DFT results

Q: What does GGA-PBEsol give for C40 CrSi2 [P6222] (-3.6% uniaxial strain along [0001])?
A: The energy relative to the unstrained cell is 20.35 meV/atom and the uniaxial stress, positive in tension is -16.01 GPa.

Task: estimate the LDA result for In1 Ir2 Sn1 [P4/mmm].
Answer: lowest optical phonon at the zone centre (negative if imaginary) 70.42 cm⁻¹

Task: estimate the r2SCAN+SOC result for L10 MnPd (+2% strain applied along the [001] axis).
Answer: density of states within about 0.4 eV of the Fermi level 0.337 states/eV per atom, largest spin moment on one atom 4.130 μB and largest orbital moment on one atom, in size 0.005 μB
In experiments on unstrained MnPd (CuAuI type, P4/mmm), the ordered moment is 4.4 μB (for Mn, 298 K, neutron diffraction).

Q: What does GGA-PBEsol give for ScTaB2 [Amm2]?
A: The lowest optical phonon at the zone centre (negative if imaginary) is 251.5 cm⁻¹, the electron-phonon coupling constant λ is 0.351 and the electrons' mean free path at 300 K is 5.989 nm.